DFT results

formula	space group	case	theory	result	observed
gallium(II) sulfide	-	freestanding sheet, +3.6% in-plane biaxial strain	r2SCAN+SOC	CBM depth below vacuum 4.22 eV	-
trigonal Ga₃P₂As	No. 156	in the unit cell of Al₃P₂As	PBE0	calculated energy gap 2.78 eV	-
2H-molybdenum ditelluride	-	-	LDA (VWN)	calculated energy gap 0.69 eV	band gap = 1.0 eV (indirect, bulk)
monoclinic ordered Hf₀.₅Ti₀.₅O₂	No. 5	biaxial ε∥ = +1%, (001) plane	optB88-vdW	calculated Eg^dir 2.958 eV	-